Computed values

| Formula | System | Method | Remark | Mixing energy relative to isostructural Na2ReI6 and Na2ReBr6 sheets [meV/atom] |
|---|---|---|---|---|
| Na2ReIBr5 | sheet | PBE | doubtful: it includes the strain energy of another functional's geometry | 1.534 |